DFT results

| Formula | Space group | Case | Theory | Remark | Workfunction [eV] |
|---|---|---|---|---|---|
| BaSi2 (barium silicide) | C2/m, #12 | (010) face, 4.2 Å thick layer | PBEsol | - | 3.77 |
| BaPdRhSb2 | P4/nmm, #129 | (100) face, 4.7 Å thick layer | r2SCAN | - | 3.34 |
| CoIn2 | - | slab cut parallel to the (101) plane, roughly 8 Å in thickness, outermost Co sites occupied by Ir | vdW-DF2 | - | 4.23 |
| GeIrMg | P-62m, #189 | (10-10) face, 11.4 Å thick layer | PBEsol | - | 4.12 |
| Nb2Ti3 | I4/mmm, #139 | (001) face, 7.3 Å thick layer | HSE06 | - | 3.35 |
| BaRuV2O8 | P-3m1 | (10-10) surface, 14.3 Å film | HISS | doubtful: this k-mesh is coarse for a metal | 5.17 |
| Nb2Te | P4/nmm, #129 | 2D slab, N = 2 layers | LDA | - | 4.06 |
| BaRh2Sn | P63/mmc | (10-10) surface, 11.8 Å film | r²SCAN+SOC | - | 3.08 |
| Lu2PbCl2 | R-3m | sheet, 2 layers | vdW-DF-cx | - | 3.39 |
| Y2CuAs2 | - | (11-20) film, about 8 Å thick (on the ordered crystal's own axes) | r2SCAN | - | 3.67 |
| TaV5W6 | Immm | (001) surface, 13.0 Å film | r²SCAN+SOC | - | 4.86 |
| BRh6Zn5 | Immm, #71 | (001) face, 6.1 Å thick layer | AM05 | doubtful | 4.38 |
| YSc2N | R-3m | (11-20) surface, 6.5 Å film | r2SCAN | - | 3.11 |
| CuInSn | - | slab cut parallel to the (101) plane, t_film ≈ 11 Å, surface ∥ parent {111}_cubic | HSE06 | - | 4.22 |
| Au2BrI | - | gold-site zinc (ZnAu) in a sheet, doped with 25% zinc | LDA | doubtful | 4.88 |
| IrCo2Al | P4/mmm | (110) surface, 9.2 Å film | MS-PBEl | - | 4.64 |